First-principles data

With GGA-PBE, we obtain for In4P3N in P-43m (-1.6% biaxial strain in the (001) plane) an energy relative to the unstrained structure of 3.695 meV per atom and an average in-plane stress (tensile positive) of -1.555 GPa.
Calculations on tetragonal NbTaNa2O6 in P4/mmm (uniaxial [100] strain of -1.5%) with PET-OMat-S (machine-learned potential) yield an energy relative to the unstrained structure of 3.753 meV per atom and a uniaxial stress σ (positive in tension) of -6.384 GPa.
With CHGNet 0.3.0+D3(BJ) (machine-learned potential), we obtain for Sc2AlN3 in P-3m1 (+1.6% uniaxial strain along [0001], other dimensions held) an energy relative to the unstrained structure of 2.956 meV per atom and a uniaxial stress σ (positive in tension) of 5.740 GPa.
With GFN1-xTB (tight binding), we obtain for tetragonal Ti3HfN4 in P4/mmm (+1.5% (100) biaxial strain) an energy relative to the unstrained structure of 6.056 meV per atom and an average in-plane stress (tensile positive) of 5.836 GPa.
Calculations on hexagonal WS2 in P6_3/mmc (+2.4% equibiaxial strain in (0001), other strain components zero) with GFN1-xTB (tight binding) yield an energy relative to the unstrained structure of 14.28 meV per atom and an average in-plane stress (tensile positive) of 5.319 GPa.
With PET-OMat-S (machine-learned potential), we obtain for TaNb2CN2 in Imm2 (+2% biaxial strain in the (010) plane, other dimensions held) an energy relative to the unstrained structure of 17.66 meV per atom and an average in-plane stress (tensile positive) of 11.47 GPa.
Calculations on tetragonal TiCdCu2Te4 in I-42m (uniaxial [110] strain of -1%) with GGA-PBE yield an energy relative to the unstrained structure of 0.386 meV per atom and a uniaxial stress σ (positive in tension) of -0.394 GPa.
Calculations on triclinic LiNa7B4O10 in P1 (-2% (001) biaxial strain) with GGA-PBE yield an energy relative to the unstrained structure of 2.010 meV per atom and an average in-plane stress (tensile positive) of -1.242 GPa.
Calculations on zinc-blende GaAs in F-43m (+1% biaxial strain in the (001) plane) with r²SCAN yield an energy relative to the unstrained structure of 1.595 meV per atom and an average in-plane stress (tensile positive) of 1.185 GPa.
Calculations on a 2D slab of PbO (+1% uniaxial strain along the shortest lattice vector) with GGA-PBEsol yield an energy relative to the unstrained structure of -0.032 meV per atom and an in-plane uniaxial stress (+ tensile, − compressive) of -0.020 N/m.
With PET-OMat-S (machine-learned potential), we obtain for orthorhombic NbZrHf2O8 in Pmm2 (-1% (001) biaxial strain) an energy relative to the unstrained structure of 3.818 meV per atom and an average in-plane stress (tensile positive) of -5.522 GPa.
With GGA-PBE, we obtain for orthorhombic In7P6As in Imm2 (uniaxial [001] strain of -1.5%) an energy relative to the unstrained structure of 1.069 meV per atom and a uniaxial stress σ (positive in tension) of -0.809 GPa.
Calculations on orthorhombic Si2CN4 in Aea2 (-2.4% (001) biaxial strain) with PW91 yield an energy relative to the unstrained structure of 11.10 meV per atom and an average in-plane stress (tensile positive) of -5.091 GPa.
Calculations on LaSbTe in P4/nmm (+1.6% biaxial strain in the (110) plane) with GGA-PBE yield an energy relative to the unstrained structure of 6.139 meV per atom and an average in-plane stress (tensile positive) of 1.863 GPa.
With PET-OMAD-S (machine-learned potential), we obtain for orthorhombic ZrHfO4 in Pmmn (+1.5% (001) biaxial strain) an energy relative to the unstrained structure of 8.362 meV per atom and an average in-plane stress (tensile positive) of 7.996 GPa.
With PET-OMAD-S+D3(BJ) (machine-learned potential), we obtain for trigonal Sc2YN3 in P-3m1 (uniaxial [1-100] strain of -0.8%) an energy relative to the unstrained structure of 0.850 meV per atom and a uniaxial stress σ (positive in tension) of -2.917 GPa.